{"compound": "hydroxylated monoclinic HfO2(-111), with 2.3 terminal OH and 2.3 bridging OH per nm²", "system": "band of the Hf-O stretch of O bonded to Hf and Si (one mode per cell) at the reacting site after the step O-H* + SiMe3Cl → O-SiMe3* + HCl, 1.3 nm² cell", "method": "GGA-PBEsol", "remark": "the product may have lower forms", "bond length averaged over the stretching bonds [Å]": 2.013}
{"compound": "Ge(100)-2×1 saturated with one OH and one H per dimer (OH groups aligned on one side of the row)", "system": "band of the Hf-N stretch of N bonded to two C and Hf (mixed with the rock of CH3 bonded to N; symmetric N-C stretch of CH3 bonded to N; 2 modes per cell) at the reacting site after the step O-H* + Hf(NMe2)4 → O-Hf(NMe2)3* + HNMe2, cell area 1.3 nm²", "method": "GGA-PBEsol", "remark": "another conformer than in r2SCAN+rVV10; the product may have lower forms", "bond length averaged over the stretching bonds [Å]": 2.048}
{"compound": "pristine Ru(0001) slab", "system": "band of the C-H stretch of CH3 bonded to N (the lower in wavenumber of 2 such; 2 modes per cell) at the reacting site before the step SiMe3* → SiMe2* + Me* (earlier: SiMe3(NMe2) dissociates at its bond to NMe2), cell area 1.0 nm²", "method": "rev-vdW-DF2", "bond length averaged over the stretching bonds [Å]": 1.118}
{"compound": "amorphous Si3N4 surface terminated with 4.3 NH2 and 4.3 NH groups per nm²", "system": "band of the antisymmetric N-H stretch of weakly hydrogen-bonded NH2 bonded to Si (one mode per cell) at the reacting site after the step N-H* + Hf(NMe2)4 → N-Hf(NMe2)3* + HNMe2, cell area 1.2 nm²", "method": "r2SCAN+rVV10", "remark": "one small patch, and a learned potential made the glass; the product may have lower forms", "bond length averaged over the stretching bonds [Å]": 1.014, "Cartesian interatomic force constant along the bond [eV/Å²]": 40.8, "H···N hydrogen bond distance [Å]": 2.35}
{"compound": "α-cristobalite SiO2(101) with a single-silanol density of 4.9 nm⁻²", "system": "band of the Hf-O stretch of O bonded to Ge and Hf (mixed with the skeletal bend at Ge bonded to four O; one mode per cell) at the reacting site after the step Ge-O-H* + Hf(NMe2)4 → Ge-O-Hf(NMe2)3* + HNMe2 (earlier: GeCl4 binds at O-H and loses Cl as HCl, then H2O replaces the grafted group's Cl with OH, releasing HCl (three times)), cell area 1.6 nm²", "method": "GGA-PBEsol", "remark": "the product may have lower forms", "bond length averaged over the stretching bonds [Å]": 2.046}
{"compound": "fluorinated α-Al2O3(0001), with 15.3 bridging F per nm²", "system": "band of the Al-F stretch of F bonded to two Al (mixed with the symmetric Al-F stretch of F bonded to two Al; motion of the slab's own bonds; 20 modes per cell), cell area 1.4 nm²", "method": "rev-vdW-DF2", "bond length averaged over the stretching bonds [Å]": 1.771}
{"compound": "hydroxylated (0001) surface of hexagonal La2O3 with 10.0 OH groups per square nanometer", "system": "band of the O-H stretch of OH bonded to three La (one mode per cell) at the reacting site after the step O-H* + HfCl4 → O-HfCl3* + HCl, cell area 1.2 nm²", "method": "rev-vdW-DF2", "remark": "one of several forms of this termination; the product may have lower forms", "bond length averaged over the stretching bonds [Å]": 0.975}
{"compound": "bare bixbyite In2O3(111)", "system": "band of the antisymmetric In-O stretch of O bonded to Hf and three In (mixed with the In-O stretch of O bonded to Hf and two In; one mode per cell) at the reacting site after the step HfCl4 → HfCl3* + Cl*, 1.8 nm² cell", "method": "GGA-PBEsol", "remark": "the product may have lower forms", "bond length averaged over the stretching bonds [Å]": 2.204}
{"compound": "pristine W(110) slab", "system": "band of the C-H stretch of CH3 bonded to N (the higher in wavenumber of 2 such; 2 modes per cell) at the reacting site after the step SiMe3(NMe2) → SiMe3* + NMe2*, cell area 1.1 nm²", "method": "rev-vdW-DF2", "remark": "the product may have lower forms", "bond length averaged over the stretching bonds [Å]": 1.109}
{"compound": "OH-terminated 4H-SiC(0001) (one OH per surface Si atom)", "system": "band of the O-H stretch of weakly hydrogen-bonded OH bonded to Si (one mode per cell) at the reacting site after the step O-H* + Hf(NMe2)4 → O-Hf(NMe2)3* + HNMe2, cell area 1.0 nm²", "method": "rev-vdW-DF2", "remark": "an idealized termination; the product may have lower forms", "bond length averaged over the stretching bonds [Å]": 0.979}
{"compound": "hydroxylated monoclinic ZrO2(001), with 7.5 bridging OH per nm²", "system": "band of the O-H stretch of hydrogen-bonded OH bonded to two Zr (3 modes per cell) at the reacting site before the step O-H* + SiMe3(NMe2) → O-SiMe3* + HNMe2, 1.1 nm² cell", "method": "GGA-PBEsol", "bond length averaged over the stretching bonds [Å]": 0.994}
{"compound": "pristine Mo(110) slab", "system": "band of the symmetric Mo-F stretch of F bonded to three Mo (one mode per cell) at the reacting site before the step F* + BF2* → BF3 (earlier: BF3 dissociates at its bond to F), cell area 1.1 nm²", "method": "GGA-PBEsol", "bond length averaged over the stretching bonds [Å]": 2.166}
{"compound": "zinc-blende ZnS(110) with 1 ML of H2S (one per surface Zn), one-third dissociated into SH and H", "system": "band of the S-H stretch of weakly hydrogen-bonded SH2 bonded to Zn (one mode per cell) at the reacting site after the step S-H* + HfCl4 → S-HfCl3* + HCl, cell area 1.2 nm²", "method": "rev-vdW-DF2", "remark": "the product may have lower forms", "bond length averaged over the stretching bonds [Å]": 1.378}
{"compound": "H-saturated Si(100)-2×1 (two H per dimer, one on each Si)", "system": "band of the C-H stretch of CH2 bonded to C and N (the 3rd highest in wavenumber of 4 such; one mode per cell) at the reacting site after the step Si-H* + Hf(NEt2)4 → Si-Hf(NEt2)3* + HNEt2, cell area 1.2 nm²", "method": "r2SCAN+rVV10", "remark": "the product may have lower forms", "bond length averaged over the stretching bonds [Å]": 1.110, "Cartesian interatomic force constant along the bond [eV/Å²]": 25.0}
{"compound": "amorphous InGaZnO4 with a surface OH density of 6.9 nm⁻²", "system": "band of the O-H stretch of hydrogen-bonded OH bonded to two Zn (one mode per cell) at the reacting site after the step O-H* + O-ZnEt* → (O)2Zn* + C2H6 (earlier: ZnEt2 binds at O-H and loses Et as C2H6), cell area 1.2 nm²", "method": "GGA-PBEsol", "remark": "one small patch, and a learned potential made the glass; the product may have lower forms", "bond length averaged over the stretching bonds [Å]": 0.988}
{"compound": "pristine Al(111) slab", "system": "band of the symmetric C-H stretch of CH3 bonded to N (2 modes per cell) at the reacting site before the step SiMe3* → SiMe2* + Me* (earlier: SiMe3(NMe2) dissociates at its bond to NMe2), cell area 1.1 nm²", "method": "rev-vdW-DF2", "bond length averaged over the stretching bonds [Å]": 1.106}